Computed values

Mg3B2N4 (space group P2/c), Li on Mg's site | derived from HSE06, and from the study of a defect (r2SCAN, against HSE06's band edges, with one trapped carrier's self-interaction removed) | distance from the dopant's acceptor transition level to the nearer of the VBM and CBM 1.64 eV
ZnAlAsS (space group #160), Be_Al defect | derived from HSE06, and from the study of a defect (r2SCAN, against HSE06's band edges) | distance from the dopant's acceptor transition level to the nearer of the VBM and CBM 0.14 eV
KNaCuNbOTe3 (space group #14), Sb_Te defect | derived from HSE06, and from the study of a defect (r2SCAN, against HSE06's band edges, with one trapped carrier's self-interaction removed) | distance from the dopant's acceptor transition level to the nearer of the VBM and CBM 0.74 eV
ordered AlSb0.5P0.5 (space group #122), Be_Al defect | derived from HSE06 and from a hydrogen-like model (on r2SCAN+rVV10's band mass) | distance from the dopant's acceptor transition level to the nearer of the VBM and CBM 0.06 eV
Na2Ag2GaAl3O8 (space group P1), Be on Al's site | derived from HSE06, and from the study of a defect (r2SCAN, against HSE06's band edges, with one trapped carrier's self-interaction removed) | distance from the dopant's acceptor transition level to the nearer of the VBM and CBM 1.52 eV
AcVO4 (space group #88), Si_V defect | derived from HSE06, and from the study of a defect (r2SCAN, against HSE06's band edges, with one trapped carrier's self-interaction removed) | distance from the dopant's acceptor transition level to the nearer of the VBM and CBM 1.50 eV
YAl2N3 (space group #36), Be_Al defect | derived from HSE06, and from the study of a defect (r2SCAN, against HSE06's band edges, with one trapped carrier's self-interaction removed) | distance from the dopant's acceptor transition level to the nearer of the VBM and CBM 0.82 eV
CdZn2O3 (space group #160), Li_Zn defect | derived from HSE06 and from a hydrogen-like model (on r2SCAN+rVV10's band mass) | distance from the dopant's acceptor transition level to the nearer of the VBM and CBM 0.18 eV
Cd2Zn2PSe2Br (space group #7), Li_Zn defect | derived from HSE06, and from the study of a defect (r2SCAN+rVV10, against HSE06's band edges, with one trapped carrier's self-interaction removed) | distance from the dopant's acceptor transition level to the nearer of the VBM and CBM 0.88 eV
Ba2MgH6 (space group P-3m1), Cs on Ba's site | derived from HSE06, and from the study of a defect (r2SCAN+rVV10, against HSE06's band edges) | distance from the dopant's acceptor transition level to the nearer of the VBM and CBM 1.69 eV
weberite-type La3TaO7 (space group Cmcm), Ca on La's site | derived from HSE06, and from the study of a defect (r2SCAN, against HSE06's band edges) | distance from the dopant's acceptor transition level to the nearer of the VBM and CBM 0.96 eV